Si, Au_Si-Ge_Si pair, total magnetic moment 3 μB for q = 0 and 2 μB for q = -1, metastable configuration at q = -1
functional: HISS
remark: the spin is unsure; the pair isn't bound at some charges; from an extrapolated curve; such barriers missed their lab check, and real ones can be far lower
classical capture barrier from the configuration-coordinate curves (electron capture at charge 0): 0.17 eV
classical capture barrier from the configuration-coordinate curves (hole capture at charge -1): 0.87 eV